Q: What does ωB97X-D3(BJ) give for the gas-phase reaction Ru(C2H5)Cp(CO)2 + SiF(OH)(OSiH3)2 → Ru(OSiF(OSiH3)2)Cp(CO)2 + C2H6 (second reactant: a molecular model of a silanol beside a fluoride; surface modeled: silica)?
A: The length of the reacting Ru–C bond in the first reactant is 2.13 angstrom, the Mayer bond order of the first reactant's reacting ruthenium–carbon bond is 0.91, the net charge on the Ru atom in reactant 1 by Hirshfeld partitioning is 0.33 e, the r(H-O) for the reacting bond of reactant 2 is 0.96 angstrom and the H-O Mayer BO (reacting bond, reactant 2) is 0.93.

Task: estimate the ωB97X-D3(BJ) result for the transition state of the gas-phase protolysis RuCp2 + PH3 → Ru(PH2)Cp + CpH (singlet path).
Answer: Ru-C distance (breaking bond) 2.10 angstrom, MBO(Ru–C) for the breaking bond 1.47, H-P distance (breaking bond) 1.67 angstrom, MBO(H–P) for the breaking bond 0.47, d(Ru–P) of the forming bond 2.27 angstrom and Mayer's bond order for the nascent ruthenium-phosphorus bond 0.91

Q: What does ωB97X-D3(BJ) give for the transition state of the gas-phase reaction Ru(cyclo[CHCHCHCHN])(EtCp) + Si(NH2)4 → Ru(cyclo[CHCHCHCHN])(NH2) + Si(NH2)3(cyclo[C(CH2CH3)CHCHCHCH]) (singlet path, step 2 of 2; second reactant: a molecular model of an amino group; surface modeled: silicon nitride)?
A: The Ru-C bond length (bond that breaks during the reaction) is 2.14 angstrom, the Ru-C Mayer bond order (bond broken by the reaction) is 1.31, the Si-N bond length (bond that breaks during the reaction) is 2.79 angstrom, the Si-N Mayer bond order (bond broken by the reaction) is 0.11, the Ru-N internuclear distance for the bond formed in going from reactants to products is 2.06 angstrom and the Ru-N MBO (bond formed on reaction) is 0.76.

Q: What does ωB97X-D3(BJ) give for the gas-phase ligand exchange Ru(EtCp)(dmpd) + AlCl3 → Ru(EtCp)Cl + Al(dmpd)Cl2 (dmpd: 2,4-dimethylpentadienyl)?
A: The length of the reacting Ru–C bond in the first reactant is 2.13 angstrom, the Mayer bond order of the first reactant's reacting ruthenium–carbon bond is 2.96, the net charge on the Ru atom in reactant 1 by Hirshfeld partitioning is 0.34 e, the r(Al-Cl) for the reacting bond of reactant 2 is 2.07 angstrom, the Al-Cl Mayer BO (reacting bond, reactant 2) is 1.27 and the Hirshfeld charge on Al in the second reactant is 0.54 e.

Task: estimate the ωB97X-D3(BJ) result for the transition state of the gas-phase reaction Ru(C2H5)Cp(CO)2 + Si(CH3)(OSiH3)3 → Ru(CH3)Cp(CO)2 + Si(OSiH3)3(CH2CH3) (singlet path; second reactant: a molecular model of a methyl; surface modeled: a low-k organosilicate).
Answer: Ru-C distance (breaking bond) 2.12 angstrom, MBO(Ru–C) for the breaking bond 0.78, Si-C distance (breaking bond) 1.98 angstrom, MBO(Si–C) for the breaking bond 0.88, d(Ru–C) of the forming bond 2.33 angstrom and Mayer's bond order for the nascent ruthenium-carbon bond 0.36

Task: estimate the ωB97X-D3(BJ) result for the transition state of the gas-phase protolysis Ru(C2H5)Cp(CO)2 + CH3OH → Ru(CH3O)Cp(CO)2 + C2H6 (singlet path, step 2 of 2).
Answer: Ru-C bond length (bond that breaks during the reaction) 3.58 angstrom, Ru-C Mayer bond order (bond broken by the reaction) 0.03, H-O bond length (bond that breaks during the reaction) 2.83 angstrom, H-O Mayer bond order (bond broken by the reaction) 0.00, Ru-O internuclear distance for the bond formed in going from reactants to products 2.45 angstrom and Ru-O MBO (bond formed on reaction) 0.06

Task: estimate the ωB97X-D3(BJ) result for the reactant complex of the gas-phase reaction Ru(C2H5)Cp(CO)2 + Si(NH2)(OSiH3)3 → Ru(NHSi(OSiH3)3)Cp(CO)2 + C2H6 (singlet; second reactant: a molecular model of an amino group on oxide; surface modeled: silicon oxynitride).
Answer: Ru-C bond length (bond that breaks during the reaction) 2.13 angstrom, Ru-C Mayer bond order (bond broken by the reaction) 0.90, H-N bond length (bond that breaks during the reaction) 1.01 angstrom, H-N Mayer bond order (bond broken by the reaction) 0.93, Ru-N internuclear distance for the bond formed in going from reactants to products 4.69 angstrom and Ru-N MBO (bond formed on reaction) 0.00